According to optB88-vdW//rev-vdW-DF2, HCO on Ir(111) with 11.6 preadsorbed F atoms per nm² (supercell area of 1.03 nm²) (remark: the same calculation in rev-vdW-DF2 missed its lab check on clean surfaces) has an E_form (ref. CH4(g), H2O(g), H2(g)) of 0.73 eV and a weakening of adsorption relative to the clean surface (positive if weaker) of -0.36 eV.
At the PBEsol level, randomly distributed H interstitials in elemental tantalum (#229) (c = 3.0/100 per lattice site) shows a calculated density of 17.1 g/cm^3 and a relative volume difference from the pristine crystal with the same number of sites (uncertain by 0.5 percentage points or more) of 0.5 %.
According to HSE06 on r2SCAN geometries, a Zn atom (neighbours O at 1.92, 1.94, 2.05 and 2.23 Å; nearest metal Zn at 2.90 Å; 2.14 Å from the defect) at an O vacancy (charge +1; the missing O was bonded to 1 In, 1 Ga and 1 Zn; nearest metals Ga at 1.9 Å, In at 2.1 Å, Zn at 2.1 Å, Zn at 3.4 Å and Ga at 3.5 Å) in amorphous phase of In-Ga-Zn-O with 1:2:1 cation stoichiometry (remark: not checked against measurements; a learned potential made the glass; the isotropic part lacks core polarization; this form is never the stable one in HSE06) has a ⁶⁷Zn Fermi contact coupling constant of 27.0 MHz, a principal ⁶⁷Zn hyperfine coupling constant of smallest magnitude of 24.9 MHz, an intermediate-magnitude principal value of the ⁶⁷Zn hyperfine tensor of 25.6 MHz and a principal ⁶⁷Zn HFCC (largest in magnitude) of 30.6 MHz.
According to HSE06 (partly with r2SCAN force constants) + T-matrix and Boltzmann transport, an antimony atom occupying a carbon lattice site (Sb_C) in beta-carborundum (q = +1, defect density 1×10²⁰ cm⁻³, without phonon-carrier scattering) (remark: the same calculation in r2SCAN missed its lab check on dopants that give free carriers; may not be converged in the phonon mesh) has a κ_L (300 K, defect mass perturbation only) of 197 W/m·K.
According to r2SCAN, an O atom (bonded to 3 In and 1 Ga; 2.59 Å from the defect) at an O vacancy holding one H (charge -1; as H on metal; the missing O was bonded to 2 In and 1 Zn; nearest metals Zn at 1.4 Å, Ga at 1.5 Å, In at 2.4 Å, Zn at 2.9 Å and Zn at 3.5 Å) in a-InGaZnO4 obtained at a quenching rate of 3 K ps⁻¹ (remark: such values missed their lab check; a learned potential made the glass; metals trap two of the electrons, and in HSE06 such forms are almost never as stable as charge +1) has a ¹⁷O C_Q of -2.18 MHz and a quadrupolar asymmetry parameter η_Q of 0.57.
According to r2SCAN+rVV10, a t-ZrO2 (101) slab in vacuum (P42/nmc, 6 cation layers) (Miller indices based on a 3.6 × 3.6 × 5.2 Å unit cell, unpassivated, 2 Al_Zr + 1 V_O per 45 Å² cell, Al in the surface cation layer) (remark: not checked against measurements) has a dissolution energy of α-Al₂O₃ in the host, with monoclinic ZrO2 expelled of 0.650 eV per Al and an E_vac offset change vs. undoped film (dopant-side face − far face) of 0.08 eV.
According to r2SCAN+rVV10, the etch step (*Si)GeHCl2 → *SiH + GeCl2(g) (GeCl2 leaving) on Si(111), with one H on each top Si atom (1.15 nm² cell) (remark: not checked against measurements) has a reaction energy (to the adsorbed products, before desorption) of 0.55 eV.
According to PBE0-D3(BJ)//ωB97X-D3(BJ), gaseous PtCp(OH) (name: (cyclopentadienyl)(hydroxo)platinum) (remark: not checked against measurements) has a vertical ionization energy of 7.98 eV, an adiabatic ionization energy (AIE) of 7.28 eV, an electron affinity (vertical) of 0.91 eV, an adiabatic EA with rearrangement of the anion of 1.61 eV and a vertical electron detachment energy of the rearranged anion of 2.26 eV.
According to r2SCAN+rVV10, the reaction C3H7Cl2Si* → C3H7* + Cl2Si* at a full inhibitor layer of trichloro(propyl)silane (bound by Si(nPr)Cl3 → SiC3H7Cl2* + Cl*; 2.0 per nm²) on Cu (111), bare (surface cell area 1.48 nm²) (remark: this method missed its lab check on layers' densities and losses; the products may lie far above their lowest places) has an energy change of reaction, with the products still adsorbed of 1.49 eV.
According to rev-vdW-DF2, Fe on Mo's site beside an adatom of H in free-standing monolayer 2H-MoS2 (remark: not checked against measurements) has a formation energy when neutral (from bcc Fe, H2 gas and bcc Mo) of 3.08 eV.
According to scalar-relativistic LDA, the isolated neutral B–Au diatomic system (classical trajectories on the repulsive branch of the lowest potential curve found, at the stated c.m. energy) (remark: not checked against measurements) has an elastic momentum-transfer cross section Q_m at 100 eV of 2.57 Å², an elastic momentum-transfer cross section Q_m at 300 eV of 1.55 Å², an elastic momentum-transfer cross section Q_m at 1000 eV of 0.754 Å² and an elastic momentum-transfer cross section Q_m at 3000 eV of 0.343 Å².
According to r2SCAN, a nickel atom occupying a tungsten lattice site (Ni_W) in tungsten monocarbide (#187) has a net Bader charge of nickel of 0.44 e, a Ni magnetic moment of 0.0 Bohr magnetons, a relaxation volume ΔV_rel of -2.3 Å3, a nearest Ni–C separation of 2.24 Å and a nearest Ni–W separation of 2.80 Å.
At the rev-vdW-DF2//r2SCAN+rVV10 level, (cyclopentadienyl)tris(dimethylamido)hafnium adsorbed on a full inhibitor layer of butylphosphonic acid (bound by BuPO3H2 + OH* → PC4H10O3* + H2O; 3.3 per nm²) on amorphous HfO2 with 6.7 OH per 100 Å² of surface (surface cell area 1.19 nm²) (remark: not checked against measurements; one patch of a glass that a learned potential made) shows an adsorption energy of the intact molecule, negative when bound of -0.78 eV.
According to r2SCAN ΔSCF on HSE06 geometries, an N atom (bonded to 3 Si at 1.71 to 1.76 Å; 1.8 Å from the defect's centre; 2.2 Å into the amorphous Si3N4 from the interface) at a Si dangling bond (backed by two N and one O) (charge +1; 1.9 Å into the amorphous Si3N4 from the interface) in a stack of SiO2-covered Si3N4 (remark: atoms' shifts narrowly missed their lab check; one small model of the interface) has a XPS binding-energy shift of N 1s from the same atom's defect-free value of 1.17 eV.
At the RPBE + harmonic transition-state theory on rescaled r2SCAN geometries and vibrations level, chlorine diffusing interstitially in cobalt monoaluminide (#221) (P_Cl2 = 1 bar, hypothetical dilute solution with compound formation suppressed) (remark: not checked against measurements; run without spin, though r2SCAN would give the crystal moments; the small cell strains the interstitial, raising its energy; the small cell strains the saddle, raising its energy) shows a log₁₀[Φ/(atoms m⁻¹ s⁻¹)] at 100 °C of -81.5, a log₁₀[Φ/(atoms m⁻¹ s⁻¹)] at 400 °C of -37.3 and a log₁₀[Φ/(atoms m⁻¹ s⁻¹)] at 800 °C of -16.8.
According to optB88-vdW//rev-vdW-DF2, atomic O coadsorbed with 6.0 preadsorbed CO per nm² on Rh(111) (supercell area of 1.01 nm²) (remark: the same calculation in rev-vdW-DF2 missed its lab check on clean surfaces) has a formation energy (reference species: H2O(g), H2(g)) of 0.46 eV and a weakening of adsorption relative to the clean surface (positive if weaker) of 0.31 eV.